amorphous In-Ga oxide (In:Ga = 2:1), O atom (bonded to 3 In; 3.04 Å from the defect) at an O vacancy holding one H (charge -1; as H on metal; the missing O was bonded to 1 In and 2 Ga; nearest metals In at 1.5 Å, Ga at 2.1 Å, Ga at 2.1 Å, In at 3.2 Å and Ga at 3.4 Å) by r²SCAN (remark: such values missed their lab check; a learned potential made the glass; the structure isn't a minimum in HSE06; it may ionize in a larger cell; metals trap two of the electrons, and in HSE06 such forms are almost never as stable as charge +1) -> ¹⁷O quadrupole coupling constant (C_Q) 4.62 MHz, ηQ 0.08
amorphous In-Zn oxide (In:Zn = 5:1), O atom (bonded to 4 In at 2.10 to 2.42 Å), defect-free, quenched sample 6 by r²SCAN (remark: such values missed their lab check; a learned potential made the glass) -> ¹⁷O quadrupole coupling constant (C_Q) 3.64 MHz, ηQ 0.75
amorphous Ga-Zn-O with Ga:Zn = 1:5, O atom (bonded to 4 Zn; to 5 Zn without the defect; 3.24 Å from the defect) at an O vacancy (charge 0; the missing O was bonded to 1 Ga and 2 Zn; nearest metals Zn at 1.6 Å, Zn at 1.6 Å, Ga at 2.4 Å, Zn at 2.7 Å and Zn at 2.8 Å) by HSE06 on r²SCAN geometries (remark: such values missed their lab check; a learned potential made the glass) -> ¹⁷O quadrupole coupling constant (C_Q) 4.34 MHz
glassy In2O3, O atom (bonded to 4 In; 3.54 Å from the defect) at an O vacancy with one H 2.8 Å away (charge -1; as H on metal; the missing O was bonded to 4 In; the metals nearest to the vacant site are In at 1.8 Å, In at 2.1 Å, In at 2.1 Å, In at 2.6 Å and In at 3.7 Å) by r²SCAN (remark: such values missed their lab check; a learned potential made the glass; it may ionize in a larger cell; metals trap two of the electrons, and in HSE06 such forms are almost never as stable as charge +1) -> ¹⁷O quadrupole coupling constant (C_Q) 2.31 MHz, ηQ 0.60
amorphous In-Ga-Zn oxide (In:Ga:Zn = 2:3:1), O atom (bonded to 1 In and 2 Ga; 2.70 Å from the defect) at an O vacancy holding one H (charge +1; as H on metal; the missing O was bonded to 2 In and 2 Ga; nearest metals Ga at 1.9 Å, Ga at 2.4 Å, In at 2.4 Å, In at 2.8 Å and In at 3.4 Å) by r²SCAN (remark: such values missed their lab check; a learned potential made the glass) -> ¹⁷O quadrupole coupling constant (C_Q) 4.79 MHz, ηQ 0.57
amorphous Ga-Zn oxide (Ga:Zn = 2:1), O atom (bonded to 3 Ga; 3.69 Å from the defect) (the lower in coupling of 2 such) at interstitial H (charge +1; as a hydroxyl; nearest metals Zn at 2.3 Å, Ga at 2.4 Å, Zn at 2.5 Å, Ga at 2.7 Å and Ga at 3.2 Å) by HSE06 on r²SCAN geometries (remark: such values missed their lab check; a learned potential made the glass; includes a lasting rearrangement of the glass) -> ¹⁷O quadrupole coupling constant (C_Q) 5.08 MHz
amorphous In-Zn-O with In:Zn = 1:5, O atom (bonded to 1 In and 3 Zn; to 4 Zn without the defect; 3.56 Å from the defect) at interstitial H (charge -1; as a hydroxyl; nearest metals Zn at 2.3 Å, Zn at 2.3 Å, Zn at 2.5 Å, Zn at 2.5 Å and In at 2.6 Å) by r²SCAN (remark: such values missed their lab check; a learned potential made the glass; it may ionize in a larger cell; metals trap two of the electrons, and in HSE06 such forms are almost never as stable as charge +1) -> ¹⁷O quadrupole coupling constant (C_Q) 3.17 MHz, ηQ 0.29
amorphous In-Ga-O with In:Ga = 1:2, O atom (bonded to 2 In and 1 Ga; 3.82 Å from the defect) at an O vacancy holding two H (charge 0; as two H on metals; the missing O was bonded to 2 Ga; nearest metals Ga at 1.7 Å, Ga at 1.9 Å, Ga at 2.6 Å, In at 3.4 Å and In at 3.5 Å) by LAK on r²SCAN geometries (remark: such values missed their lab check; a learned potential made the glass; includes a lasting rearrangement of the glass) -> ¹⁷O quadrupole coupling constant (C_Q) 4.84 MHz
amorphous In-Ga-Zn oxide (In:Ga:Zn = 3:2:1), O atom (bonded to 2 In and 2 Ga; to 2 In and 1 Ga without the defect; 2.69 Å from the defect) at an O vacancy with two H 2.1 and 4.1 Å away (charge +2; as one H on metal and a hydroxyl; the missing O was bonded to 1 In and 2 Ga; the metals nearest to the vacant site are Ga at 2.4 Å, In at 2.5 Å, Ga at 2.6 Å, In at 3.2 Å and In at 3.3 Å) by r²SCAN (remark: such values missed their lab check; a learned potential made the glass) -> ¹⁷O quadrupole coupling constant (C_Q) 2.41 MHz, ηQ 0.31
amorphous In-Ga-Zn oxide (In:Ga:Zn = 5:1:3), O atom (bonded to 3 In; 2.66 Å from the defect) at an O vacancy with one H 3.0 Å away (charge -1; as H on metal; the missing O was bonded to 1 Ga and 2 Zn; the metals nearest to the vacant site are Ga at 1.6 Å, Zn at 1.7 Å, Zn at 2.0 Å, Zn at 3.0 Å and Zn at 3.2 Å) by LAK on r²SCAN geometries (remark: such values missed their lab check; a learned potential made the glass; it may ionize in a larger cell; metals trap two of the electrons, and in HSE06 such forms are almost never as stable as charge +1) -> ¹⁷O quadrupole coupling constant (C_Q) 4.40 MHz
amorphous In-Ga-Zn oxide (In:Ga:Zn = 1:3:2), O atom (bonded to 2 In and 1 Zn; 3.80 Å from the defect) at an O vacancy (charge 0; the missing O was bonded to 2 In and 2 Zn; nearest metals Zn at 1.4 Å, In at 1.8 Å, Zn at 2.3 Å, In at 3.1 Å and Zn at 3.2 Å) by r²SCAN (remark: such values missed their lab check; a learned potential made the glass) -> ¹⁷O quadrupole coupling constant (C_Q) 5.17 MHz, ηQ 0.49
amorphous In-Ga-O with In:Ga = 1:1, O atom (bonded to 3 In and 1 Ga; 3.21 Å from the defect) at an O vacancy holding one H (charge +1; as H on metal; the missing O was bonded to 2 In and 2 Ga; nearest metals Ga at 1.6 Å, In at 2.2 Å, In at 2.3 Å, Ga at 2.6 Å and Ga at 3.6 Å) by HSE06 on r²SCAN geometries (remark: such values missed their lab check; a learned potential made the glass) -> ¹⁷O quadrupole coupling constant (C_Q) -2.98 MHz
a-InGaZnO4 cooled at a rate of 3 × 10¹² K/s, O atom (bonded to 3 Ga; 3.31 Å from the defect) at an O vacancy (charge +2; the missing O was bonded to 1 In and 1 Ga; nearest metals In at 2.3 Å, Zn at 2.9 Å, Ga at 3.1 Å, In at 3.2 Å and In at 3.3 Å) by HSE06 on r²SCAN geometries (remark: such values missed their lab check; a learned potential made the glass; includes a lasting rearrangement of the glass) -> ¹⁷O quadrupole coupling constant (C_Q) 4.55 MHz
amorphous In-Zn-O with In:Zn = 2:1, O atom (bonded to 4 In; 2.94 Å from the defect) at an O vacancy (charge 0; the missing O was bonded to 3 In; nearest metals In at 1.6 Å, In at 2.0 Å, In at 2.4 Å, Zn at 3.1 Å and In at 3.5 Å) by r²SCAN (remark: such values missed their lab check; a learned potential made the glass) -> ¹⁷O quadrupole coupling constant (C_Q) 2.13 MHz, ηQ 0.23
amorphous oxide with a metal composition of In:Ga:Zn = 1:1:2, O atom (bonded to 1 In and 3 Zn; 3.12 Å from the defect) at an O vacancy holding two H (charge +2; as one H on metal and a hydroxyl; the missing O was bonded to 2 In and 2 Zn; nearest metals Zn at 1.9 Å, In at 2.2 Å, In at 2.5 Å, Zn at 2.6 Å and Ga at 3.3 Å) by LAK on r²SCAN geometries (remark: such values missed their lab check; a learned potential made the glass) -> ¹⁷O quadrupole coupling constant (C_Q) -1.16 MHz
amorphous Ga-Zn oxide (Ga:Zn = 5:1), O atom (bonded to 3 Ga; 3.81 Å from the defect) at an O vacancy holding one H (charge -1; as H on metal; the missing O was bonded to 2 Ga and 2 Zn; nearest metals Zn at 1.6 Å, Ga at 1.8 Å, Ga at 2.1 Å, Zn at 2.2 Å and Ga at 3.2 Å) by HSE06 on r²SCAN geometries (remark: such values missed their lab check; a learned potential made the glass; metals trap two of the electrons) -> ¹⁷O quadrupole coupling constant (C_Q) 5.80 MHz
amorphous oxide with a metal composition of In:Ga:Zn = 3:1:1, O atom (bonded to 2 In, 1 Ga and 1 Zn; 3.22 Å from the defect) at an O vacancy holding one H (charge +1; as H on metal; the missing O was bonded to 3 In and 1 Zn; nearest metals In at 2.1 Å, In at 2.2 Å, Zn at 2.6 Å, In at 2.7 Å and Zn at 2.9 Å) by LAK on r²SCAN geometries (remark: such values missed their lab check; a learned potential made the glass) -> ¹⁷O quadrupole coupling constant (C_Q) -1.98 MHz
amorphous oxide with a metal composition of In:Ga:Zn = 1:4:1, O atom (bonded to 3 Ga; 3.97 Å from the defect) at interstitial H (charge -1; as H on metal; nearest metals Ga at 1.6 Å, Ga at 1.8 Å, Zn at 2.8 Å, Ga at 3.1 Å and In at 3.2 Å) by r²SCAN (remark: such values missed their lab check; a learned potential made the glass; usually not the lowest form at this charge) -> ¹⁷O quadrupole coupling constant (C_Q) 6.35 MHz, ηQ 0.10
amorphous In-Ga oxide (In:Ga = 3:1), O atom (bonded to 3 In and 1 Ga; 2.70 Å from the defect) at an O vacancy holding two H (charge +2; as one H on metal and a hydroxyl; the missing O was bonded to 3 In and 1 Ga; nearest metals Ga at 2.0 Å, In at 2.1 Å, In at 2.2 Å, In at 2.4 Å and In at 3.6 Å) by r²SCAN (remark: such values missed their lab check; a learned potential made the glass) -> ¹⁷O quadrupole coupling constant (C_Q) -2.18 MHz, ηQ 0.54
amorphous In-Ga-Zn oxide (In:Ga:Zn = 1:2:1), O atom (bonded to 1 In, 2 Ga and 1 Zn; 3.82 Å from the defect) at interstitial H (charge -1; as a hydroxyl; nearest metals Ga at 2.3 Å, Ga at 2.3 Å, Zn at 2.8 Å, Zn at 3.0 Å and In at 3.0 Å) by LAK on r²SCAN geometries (remark: such values missed their lab check; a learned potential made the glass; metals trap two of the electrons, and in HSE06 such forms are almost never as stable as charge +1; includes a lasting rearrangement of the glass) -> ¹⁷O quadrupole coupling constant (C_Q) -3.46 MHz
amorphous In-Zn oxide (In:Zn = 1:2), O atom (bonded to 1 In and 3 Zn; 3.40 Å from the defect) at an O vacancy holding two H (charge 0; as two H on metals; the missing O was bonded to 2 In and 1 Zn; nearest metals Zn at 1.8 Å, In at 1.9 Å, In at 2.4 Å, In at 3.1 Å and Zn at 3.6 Å) by LAK on r²SCAN geometries (remark: such values missed their lab check; a learned potential made the glass) -> ¹⁷O quadrupole coupling constant (C_Q) -3.41 MHz
amorphous oxide with a metal composition of In:Ga:Zn = 2:1:3, O atom (bonded to 2 In, 1 Ga and 1 Zn; 3.87 Å from the defect) at an O vacancy holding one H (charge -1; as H on metal; the missing O was bonded to 1 In, 1 Ga and 1 Zn; nearest metals Zn at 1.7 Å, Ga at 1.7 Å, In at 2.3 Å, In at 2.8 Å and Zn at 3.2 Å) by HSE06 on r²SCAN geometries (remark: such values missed their lab check; a learned potential made the glass; it may ionize in a larger cell; metals trap two of the electrons, and in HSE06 such forms are almost never as stable as charge +1; the sign means little, as η is near 1) -> ¹⁷O quadrupole coupling constant (C_Q) -4.04 MHz
amorphous Ga-Zn oxide (Ga:Zn = 1:2), O atom (bonded to 1 Ga and 2 Zn; 3.95 Å from the defect) at interstitial H (charge +1; as a hydroxyl; nearest metals Zn at 2.2 Å, Ga at 2.5 Å, Zn at 2.5 Å, Zn at 2.9 Å and Ga at 3.0 Å) by LAK on r²SCAN geometries (remark: such values missed their lab check; a learned potential made the glass) -> ¹⁷O quadrupole coupling constant (C_Q) 5.12 MHz
amorphous oxide with a metal composition of In:Ga:Zn = 1:3:6, O atom (neighbours Zn at 1.93 Å (which has 4 O), Zn at 1.97 Å (4 O), Zn at 1.98 Å (3 O), Zn at 2.01 Å (3 O); 1.94 Å from the defect) at an O vacancy with one H 4.2 Å away (charge -1; as H on metal; the missing O was bonded to 1 Ga and 3 Zn; the metals nearest to the vacant site are Zn at 1.4 Å, Zn at 1.4 Å, Zn at 1.6 Å, Zn at 3.4 Å and Zn at 3.4 Å) by LAK on r²SCAN geometries (remark: such values missed their lab check; a learned potential made the glass; metals trap two of the electrons, and in HSE06 such forms are almost never as stable as charge +1; the sign means little, as η is near 1) -> ¹⁷O quadrupole coupling constant (C_Q) -2.06 MHz, ηQ 0.87